| Formula | Space group | Case | Method | Remark | Result |
|---|---|---|---|---|---|
| 2H-molybdenum ditelluride | - | barium incorporated on the molybdenum sublattice | r2SCAN+rVV10 with HSE06 band edges | not converged with the cell's size; a charge may not be stable; such peaks were too low in GaN | PL peak position for radiative electron capture by the 0 charge state 0.81 eV |
| cubic La2O3 | Ia-3 | Ag on La's site, on the 24d site with 6 O neighbours at a mean 2.45 Å | r2SCAN with HSE06 band edges | a charge may not be stable; such peaks were too low in GaN | PL peak position for radiative electron capture by the -1 charge state 1.77 eV |
| ordered Hf0.5Zr0.5O2 | P-1 | manganese incorporated on the hafnium sublattice, alloy with an ordered atomic arrangement | r2SCAN with HSE06 band edges | such peaks were too low in GaN; this method missed its lab check on levels | PL peak position for radiative hole capture by the -2 charge state 1.83 eV |
| luzonite-type Ga0.75Al0.25As | - | niobium incorporated on the gallium sublattice, alloy with an ordered atomic arrangement | r2SCAN with HSE06 band edges | such peaks were too low in GaN | PL peak position for radiative electron capture by the +1 charge state 1.12 eV |
| orthorhombic Sb2Se3 | Pnma | Ag on Sb's site, on the 4c site with 6 Se neighbours at a mean 2.95 Å | r2SCAN+rVV10 with HSE06 band edges | a lower state may be missing; a charge may not be stable; such peaks were too low in GaN | PL peak position for radiative electron capture by the -1 charge state 0.73 eV |
| stibnite antimony sulfide | - | interstitial ruthenium atom | r2SCAN+rVV10 with HSE06 band edges | a lower state may be missing; such peaks were too low in GaN | PL peak position for radiative hole capture by the -2 charge state 0.68 eV |
| ZrSiO4 | I41/amd | Ce on Zr's site | r2SCAN with HSE06 band edges | may be too deep; such peaks were too low in GaN; not checked against measurements | PL peak position for radiative hole capture by the -1 charge state 3.22 eV |
| silicon carbodiimide nitride | Aea2 | rhodium incorporated on the silicon sublattice | r2SCAN with HSE06 band edges | such peaks were too low in GaN | PL peak position for radiative electron capture by the 0 charge state 2.82 eV |
| MgZn7Se8 | F-43m | Pt on Zn's site, an ordered alloy, on the 4b site with 4 Se neighbours at a mean 2.47 Å | r2SCAN with HSE06 band edges | such peaks were too low in GaN | PL peak position for radiative electron capture by the +1 charge state 1.42 eV |